DFT results

Formula & Symmetry & System & Method & Result \\
\hline
Pb3Cd2S5 & I4/mmm & +1.5% biaxial strain in the (100) plane & r2SCAN+rVV10 & cell volume per atom 24 A^3/atom \\
MnZn12 & Im-3 & - & PET-OMat-S (machine-learned potential) & bulk modulus K 72 GPa \\